First-principles data

* LuO6ScY2 (Cm): r²SCAN+D3(BJ) (remark: doubtful: it includes the strain energy of another functional's geometry) E_f -3.79 eV/atom
* ordered In1.5Ga0.5O3 (R3): GGA-PBEsol average volume per atom 11.9 Å³/atom